DFT results

| crystal | symmetry | functional | result |
|---|---|---|---|
| Pt<sub>9</sub>Pd<sub>2</sub>Mn | P4/mmm, tetragonal | DFT (r2SCAN) | d<sub>NN</sub>(Mn–Pt) 2.75 angstrom; Pt–Pt nearest-neighbor distance 2.75 angstrom; d<sub>NN</sub>(Pd–Pt) 2.77 angstrom |
| potassium uranate | Pbam, orthorhombic | DFT (r2SCAN) | d<sub>NN</sub>(U–O) 1.91 angstrom; d<sub>NN</sub>(K–O) 2.71 angstrom |
| Sc<sub>5</sub>AgTe<sub>8</sub> | F-43m, cubic | r2SCAN+rVV10 | d<sub>NN</sub>(Ag–Te) 2.75 angstrom; d<sub>NN</sub>(Sc–Te) 2.78 angstrom |
| MnPdAuZn | I-4m2 | DFT (r2SCAN) | d<sub>NN</sub>(Mn–Au) 2.70 angstrom; d<sub>NN</sub>(Mn–Pd) 2.70 angstrom; d<sub>NN</sub>(Pd–Zn) 2.70 angstrom |
| Au<sub>2</sub>BaTe<sub>2</sub> | I4<sub>1</sub>/amd, tetragonal | r2SCAN+rVV10 | d<sub>NN</sub>(Au–Te) 2.59 angstrom; d<sub>NN</sub>(Ba–Te) 3.47 angstrom |
| NpURb<sub>2</sub>Se<sub>6</sub> | Fm-3m, cubic | r2SCAN+rVV10 | d<sub>NN</sub>(U–Se) 2.66 angstrom; d<sub>NN</sub>(Np–Se) 2.76 angstrom; d<sub>NN</sub>(Rb–Se) 3.84 angstrom |
| Zn<sub>5</sub>AuLa<sub>6</sub> | Immm, orthorhombic | DFT (r2SCAN) | d<sub>NN</sub>(La–Zn) 3.16 angstrom; d<sub>NN</sub>(La–Au) 3.24 angstrom |
| Ba3CuAu2 | Pnma | DFT (r2SCAN) | d<sub>NN</sub>(Cu–Au) 2.70 angstrom; d<sub>NN</sub>(Ba–Cu) 3.26 angstrom |
| ZrHg<sub>3</sub>S<sub>2</sub>F<sub>6</sub> | P-3m1, trigonal | DFT (r2SCAN) | d<sub>NN</sub>(Zr–F) 2.02 angstrom; d<sub>NN</sub>(Hg–S) 2.39 angstrom |
| TaZr<sub>5</sub> | Cm, monoclinic | DFT (r2SCAN) | d<sub>NN</sub>(Zr–Ta) 2.95 angstrom; Zr–Zr nearest-neighbor distance 3.03 angstrom |
| SnAlSe | R-3m, rhombohedral | r2SCAN+rVV10 | d<sub>NN</sub>(Al–Se) 2.54 angstrom; d<sub>NN</sub>(Al–Sn) 2.63 angstrom |
| Al<sub>8</sub>AgPd<sub>2</sub> | C2/m, monoclinic | DFT (r2SCAN) | Al–Al nearest-neighbor distance 2.46 angstrom; d<sub>NN</sub>(Pd–Al) 2.58 angstrom; d<sub>NN</sub>(Ag–Al) 2.63 angstrom |
| K2HgPdF6 | P21/c | DFT (r2SCAN) | d<sub>NN</sub>(Pd–F) 1.97 angstrom; d<sub>NN</sub>(Hg–F) 2.06 angstrom; d<sub>NN</sub>(K–F) 2.62 angstrom |
| Sn<sub>5</sub>Pt<sub>5</sub>Zr<sub>4</sub>Sc | R3m, rhombohedral | DFT (r2SCAN) | d<sub>NN</sub>(Pt–Sn) 2.74 angstrom; d<sub>NN</sub>(Zr–Pt) 2.74 angstrom; d<sub>NN</sub>(Sc–Pt) 2.76 angstrom |
| Ag<sub>4</sub>Pd | C2/m, monoclinic | DFT (r2SCAN) | Ag–Ag nearest-neighbor distance 2.79 angstrom; d<sub>NN</sub>(Pd–Ag) 2.80 angstrom |
| In<sub>2</sub>CsBr<sub>4</sub> | C2, monoclinic | r2SCAN+rVV10 | d<sub>NN</sub>(In–Br) 2.66 angstrom; d<sub>NN</sub>(Cs–Br) 3.58 angstrom |
| C<sub>18</sub>H<sub>15</sub>F<sub>4</sub>IrNO | P-1, triclinic | r2SCAN+rVV10 | d<sub>NN</sub>(H–C) 1.09 angstrom; d<sub>NN</sub>(C–O) 1.16 angstrom; d<sub>NN</sub>(N–C) 1.16 angstrom; d<sub>NN</sub>(C–F) 1.33 angstrom; C–C nearest-neighbor distance 1.38 angstrom; d<sub>NN</sub>(Ir–C) 1.83 angstrom |
| Mn2Au3Al3 | P63/mcm | DFT (r2SCAN) | d<sub>NN</sub>(Au–Al) 2.52 angstrom; Mn–Mn nearest-neighbor distance 2.75 angstrom |
| MnBa<sub>2</sub>O<sub>4</sub> | Pnma, orthorhombic | r2SCAN+U | d<sub>NN</sub>(Mn–O) 1.74 angstrom; d<sub>NN</sub>(Ba–O) 2.63 angstrom |
| Al<sub>8</sub>Cr<sub>3</sub> | C2/m, monoclinic | DFT (r2SCAN) | d<sub>NN</sub>(Cr–Al) 2.68 angstrom; Al–Al nearest-neighbor distance 2.70 angstrom |
| Au<sub>3</sub>Pd<sub>2</sub>Y | Imm2, orthorhombic | DFT (r2SCAN) | d<sub>NN</sub>(Pd–Au) 2.68 angstrom; d<sub>NN</sub>(Y–Pd) 3.12 angstrom |
| Ga<sub>5</sub>Pt<sub>3</sub>Mg<sub>2</sub> | Cmc2<sub>1</sub>, orthorhombic | DFT (r2SCAN) | d<sub>NN</sub>(Pt–Ga) 2.51 angstrom; d<sub>NN</sub>(Mg–Pt) 2.66 angstrom |
| Zr<sub>2</sub>BC | Cmcm, orthorhombic | DFT (r2SCAN) | B–B nearest-neighbor distance 1.89 angstrom; d<sub>NN</sub>(Zr–C) 2.29 angstrom |
| Zn<sub>15</sub>Ag<sub>2</sub>Ca<sub>2</sub> | R-3m, rhombohedral | DFT (r2SCAN) | Zn–Zn nearest-neighbor distance 2.56 angstrom; d<sub>NN</sub>(Ag–Zn) 2.72 angstrom; d<sub>NN</sub>(Ca–Ag) 3.06 angstrom |